Computed values

## BaAu2Se2 (space group I41/amd), (0 0 1) surface, outermost layer half a layer of Au, subsurface Se, from the bulk band edges
HSE06 hybrid DFT results
valence band maximum below the vacuum level: 5.03 eV

## Mo0.857W0.143Se2 (space group R3m), random alloy
r2SCAN+rVV10 results
average Mo–Se bond length: 2.53 Å
average W–Se bond length: 2.53 Å

## Zr4BN2 (space group Cmcm), (1 0 0) surface, outermost layer Zr4BN2, subsurface Zr4BN2
r2SCAN meta-GGA results
surface energy per unit area: 2.61 J/m2

## Hg2Ge2AsP3 (space group C2), carbon at the arsenic position
HSE06 hybrid DFT results
(0/−) CTL above the VBM: 0.00 eV
(0/−) CTL below the CBM: 0.49 eV

## NiCoCr4S8 (space group F-43m), (3 1 0) surface, outermost layer half a layer of S, subsurface Cr (out of NiCoCr2), half a layer of S, half a layer of Cr2S4, half a layer of S, NiCoCr (out of NiCoCr2), half a layer of S and Cr2S4
r2SCAN meta-GGA results
outward shift δz of outer S atoms with respect to mid-slab: -0.05 Å

## PbNpO2(TeO3)2 (space group C2/m)
r2SCAN+rVV10 results
average volume per atom: 15.9 Å³ per atom

## polar orthorhombic hafnium(IV) oxide (space group Pca21), complex formed by silicon at the hafnium position and tantalum at the hafnium position
r2SCAN meta-GGA results
remark: some electrons of Si_Hf–Ta_Hf(-4) may be the host's own; some electrons of Si_Hf–Ta_Hf(-6) may be the host's own; Si_Hf–Ta_Hf(-6) may not be converged; the host may rearrange around Si_Hf–Ta_Hf(-6); the host may rearrange around Si_Hf–Ta_Hf(-4)
(4−/6−) CTL above the VBM: 4.88 eV

## K2MnS2 (space group Ibam), (0 1 0) surface, outermost layer K, subsurface S, from the bulk band edges
HSE06 hybrid DFT results
valence band maximum below the vacuum level: 3.95 eV

## LaNi2Al3 (space group Cmcm), dilute Zr solute
r2SCAN meta-GGA results
remark: it replaces La; with a chemical potential of -0.64 eV for the replaced atom
ΔH_sol (elemental solute reference): 0.46 eV

## Sc0.5Lu0.5Ag4 (space group I4/m), disordered solid solution
r2SCAN meta-GGA results
average volume per atom: 18.2 Å³ per atom

## anti-K2NiF4-type Ca4Sb2O, oxygen-on-antimony antisite
r2SCAN+rVV10 with HSE06 band edges results
zero-phonon transition energy for hole capture by the q = 0 defect: 1.31 eV
Franck-Condon shift dFC for capture of a hole by a center of charge 0: 0.95 eV

## chalcopyrite ZnSiAs2 (space group I-42d), Si on Zn's site, in the growth that favours it most
r2SCAN with HSE06 band edges results
energy of defect formation with the Fermi level at the gap centre: 1.68 eV

## LiMg2RuH7 (space group P63/mmc), copper at the magnesium position, host decomposition products as atomic reservoirs
r2SCAN with HSE06 band edges results
remark: further charges may be stable
energy of defect formation with the Fermi level at the gap centre: 2.35 eV

## Mn2FeAl (space group Imm2), (0 0 1) surface, outermost layer MnAl, subsurface MnFe
r2SCAN meta-GGA results
work function: 4.42 eV

## Cd3BeTe4 (space group I-42m), (1 0 2) surface, outermost layer Te, subsurface Cd3BeTe2
r2SCAN+rVV10 results
surface energy per unit area: 0.40 J/m2

## β-trisilicon tetranitride, complex formed by hydrogen at an interstitial site and oxygen at an interstitial site
r2SCAN meta-GGA results
remark: the host may rearrange around H_i–O_i(-1); the host may rearrange around O_i(-2)
Eb (energy released on pairing) for (H_i–O_i)^- from H_i^+ + O_i^2-: 2.89 eV

## CdSbS2Cl (space group Pnma), antimony vacancy
HSE06 hybrid DFT results
(3+/+) CTL above the VBM: 0.42 eV
(3+/+) CTL below the CBM: 1.99 eV
(+/−) CTL above the VBM: 1.16 eV
(+/−) CTL below the CBM: 1.25 eV
(−/3−) CTL above the VBM: 1.18 eV
(−/3−) CTL below the CBM: 1.23 eV

## MoCr2MnAl2 (space group P4mm), (1 0 0) surface, outermost layer CrMnAl, subsurface MoCrAl
r2SCAN meta-GGA results
work function: 3.78 eV

## DyNbO4 (dysprosium orthoniobate) (space group I41/a)
r2SCAN with HSE06 band edges results
p-type pinning energy E_pin(p) − E_VBM: 1.33 eV

## CaNiCoF6 (space group P42nm), (100) surface, ending in 2 F over F, from the bulk band edges
HSE06 hybrid DFT results
EA: 2.96 eV

## Cu4P3Se4 (space group P-1), (100) surface, ending in Cu over P, from the bulk band edges
HSE06 hybrid DFT results
valence band maximum below the vacuum level: 5.70 eV

## gahnite (zinc aluminate), aluminum-on-zinc antisite
r2SCAN with HSE06 band edges results
(+/0) CTL above the VBM: 5.92 eV
(+/0) CTL below the CBM: 0.07 eV

## Zn4V2O9 (space group P21), oxygen vacancy, position 2a, x/a = 0.01, y/b = 0.18, z/c = 0.08
r2SCAN with HSE06 band edges results
remark: further charges may be stable
emission linewidth at 300 K for hole capture by the +1 charge state: 0.63 eV

## cubic yttrium sesquioxide (space group Ia-3), complex formed by germanium at the yttrium position and silicon at the yttrium position
HSE06 hybrid DFT results
remark: the host may rearrange around Ge_Y–Si_Y(+4); shallow levels aren't counted
maximum stable charge: 4 e

## chalcopyrite BeSiAs2
r2SCAN meta-GGA results
formation energy: -0.30 eV atom⁻¹

## KDyS2 (space group R-3m), magnesium at the dysprosium position, at the defect's most favorable μ limit
r2SCAN+rVV10 with HSE06 band edges results
defect formation energy at the valence band maximum (q = +1): 0.97 eV
defect formation energy at the valence band maximum (q = 0): 1.20 eV
defect formation energy at the valence band maximum (q = -1): 1.79 eV

## rutile germanium(IV) oxide, complex formed by antimony at the germanium position and the germanium vacancy
r2SCAN meta-GGA results
(2−/3−) CTL above the VBM: 1.06 eV

## Zr6C3N2 (space group C2/m), (001) surface, ending in half a plane of N over 3 Zr
r2SCAN meta-GGA results
work function: 4.17 eV

## RbDyO2 (space group R-3m), carbon at the oxygen position, at the defect's most favorable μ limit
r2SCAN with HSE06 band edges results
remark: further charges may be stable
energy of defect formation with the Fermi level at the gap centre: 4.85 eV

## Cd4BeSe5 (space group I-4), selenium self-interstitial, at the defect's most favorable μ limit
r2SCAN+rVV10 with HSE06 band edges results
defect formation energy at the valence band maximum (q = +3): 1.89 eV
defect formation energy at the valence band maximum (q = +2): 1.19 eV
defect formation energy at the valence band maximum (q = +1): 1.39 eV
defect formation energy at the valence band maximum (q = 0): 1.86 eV
defect formation energy at the valence band maximum (q = -1): 4.59 eV
defect formation energy at the valence band maximum (q = -2): 6.48 eV

## Ta2Se3S (space group P-1)
r2SCAN+rVV10 results
Fermi-level DOS including spin-orbit effects: 0.51 per eV per atom

## Ca2Ni3CuSi2 (space group P3m1), (10-10) surface, outermost layer half a layer of CaNiCu, subsurface 2 Si and, on the other side, outermost layer half a layer of CaNiCu, subsurface CaNi2
r2SCAN meta-GGA results
mean specific surface energy: 1.69 J/m2
average tensile surface stress (τ11 + τ22)/2: 0.9 N/m